Calculated properties

When Sb2AsTe2 (C2/m) is calculated with HSE06+D3(BJ), the computed bandgap is 0.0 eV. We ran DFT (r2SCAN) on Ta3MnRu2 (P4/mmm) and found that its length of lattice vector a is 3.057 Å, its c-axis length is 9.763 Å, its crystallographic density Dx is 14.56 g cm⁻³, its mean NN distance is 2.681 Å and its average distance from Ta to its 14 nearest neighbors is 2.885 Å. When N(S) (site 8 of 9) in a sheet of Mo3W2S9Se (doped with 5.56% nitrogen) is calculated with DFT (PBEsol) (remark: doubtful), the work function Φ is 5.4 eV. When Pd(Ni) (12-fold site) in Ni3Mg (P-4m2) (doped with 5.56% palladium) is calculated with DFT (r2SCAN), the density of states within about 0.4 eV of the Fermi energy is 1.072 states/eV per atom. When SnLaMg (P4/nmm) is calculated with DFT (r2SCAN), the mean atomic volume is 28 Å³/atom. We ran DFT (PBEsol) on Sn(In) in In3Sc10Te3 (P-62m) (site fraction 1/6) and found that its substitutional energy is -0.8 eV. We ran DFT (r2SCAN) on V(C)[0] (site 1 of 6) in GeSi3C3Sn (P1) (32 atoms per supercell) and found that its density of states within about 0.4 eV of the Fermi energy is 0.144 states/eV per atom. We ran SevenNet-l3i5 (machine-learned potential) on a (110) slab of Ti2UO6 (C2/m) (10.3 Å slab) and found that its surface energy is 0.7 J/m². When Ba(Sr) in Ir4YSr (F-43m) (site fraction 1/4) is calculated with optPBE-vdW, the substitutional energy is 0.9 eV. We ran SevenNet-0+D3(BJ) (machine-learned potential) on Sb(Ga)[0] (site 4 of 6) in AlGa6Sb7 (Cm) (pure-element reservoirs, 42-atom supercell) and found that its defect formation energy is 1.0 eV. When Al6Co5Fe (Cmmm) is calculated with DFT (r2SCAN), the mean atomic volume is 11 Å³/atom. We ran hybrid DFT (HSE06) on Mg substituting for Ca in CaRuO4 (I41/amd) (1 in 6) and found that its computed maximum bandgap in the neighbourhood of the Fermi energy is 2.300 eV, its computed E_LUMO − E_HOMO is 2.300 eV, its total magnetic moment per cell is 0.000 μ_B and its maximum site-projected spin moment is 0.928 μ_B. When the (110) surface of ScCuSnS3 (Cmc21) (7.2 Å film) is calculated with hybrid DFT (HSE06), the mean NN distance is 2.360 Å, the height difference between the highest and lowest nuclei in the film is 7.257 Å and the minimum interatomic distance is 2.204 Å. We ran hybrid DFT (HSE06) on ZnCaAsH (R-3m) and found that its computed minimum direct band gap is 2.563 eV. When Fe(Rh) (next to 3 Pt, 6 Rh and 3 Ru) in Pt5Rh2Ru7 (P3m1) (doped with 16.7% iron) is calculated with DFT (r2SCAN) (remark: doubtful), the total magnetic moment per cell is 2.907 μ_B. When Ni(Hf) in HfSi2 (C2/c) (site fraction 1/10) is calculated with hybrid DFT (HSE06), the substitutional energy is 2.5 eV.